With r2SCAN on HSE06 geometries, we obtain for substitutional Se on the O site (Se_O) in zinc monoxide (q = +1, S = 1/2, approximately C1 symmetry) a sum of O atomic spin populations of 0.51 electrons, a sum of Se atomic spin populations of 0.34 electrons and a sum of Zn atomic spin populations of 0.15 electrons.

Calculations on substitutional Re on the Si site (Re_Si) in quartz (silicon(IV) oxide) [P3221] (Q = -1, S = 2, ~C2) with r2SCAN on HSE06 geometries (remark: the ground state is unsure) yield a sum of O atomic spin populations of 0.83 electrons, a sum of Re atomic spin populations of 3.11 electrons and a sum of Si atomic spin populations of 0.06 electrons.

Calculations on a native O interstitial (O_i) in monoclinic zirconium(IV) oxide [P21/c] (q = +1, S = 1/2, approximately C1 symmetry) with PBEsol on HSE06 geometries (remark: this charge is never the stable one) yield a sum of O atomic spin populations of 1.01 electrons and a sum of Zr atomic spin populations of -0.01 electrons.